With HSE06@PBE, we obtain for a two-dimensional (2D) nanosheet of monoclinic SnPt2S2Se4 (C2) (thickness 1 layer) an ionization energy of 6.46 eV.

Calculations on the monoclinic SnGe2STe2(010) surface (Cm) (film 4.2 angstroms in thickness) with WC yield an electron affinity of 3.81 eV.

Calculations on the orthorhombic Fe2CoNi(110) surface (Pmmm) (film 8.2 angstroms in thickness) with DFT-PBEsol (remark: doubtful: it includes the strain energy of another functional's geometry) yield a surface energy of 2.76 J/m2.

Calculations on the tetragonal Li3Cl2I(110) surface (I4/mmm) (film 8.2 angstroms in thickness) with PBE0@PBE yield a calculated band gap of 6.58 eV.

With AM05, we obtain for As substituting for S in β-HgS (F-43m) (1 in 16) a calculated gap between filled and empty levels of 0.000 eV.

With DFT-PBEsol, we obtain for cubic MgZnGa4O8 (F-43m) a volume of 10.4 Å³/atom.

With DFT (LDA), we obtain for Ti4H5 (P-42m) a density of states within about 0.4 eV of the Fermi level of 0.568 states/eV per atom.

Calculations on the rhombohedral AlInO3(11-20) surface (R3c) (film 7.8 angstroms in thickness) with DFT-PBE yield a surface energy of 1.16 J/m2.